amorphous HfO2 surface with an OH density of 6.7 nm⁻², trimethylgallium adsorbed on a full inhibitor layer of aniline (bound by aniline + OH* → C6H6N* + H2O; 4.2 per nm²), less one molecule per cell,, slab cell with a surface area of 1.19 nm² by transition-state theory on ωB97M-V//r2SCAN+rVV10 (remark: not checked against measurements; one patch of a glass that a learned potential made; with estimated vibrations) -> activation energy for molecular desorption from the Arrhenius equation at 250 °C 0.66 eV, log10 of the rate constant for non-dissociative desorption in s⁻¹ at 150 °C 8.2, log10 of the rate constant for non-dissociative desorption in s⁻¹ at 250 °C 9.8, log10 of the rate constant for non-dissociative desorption in s⁻¹ at 350 °C 10.8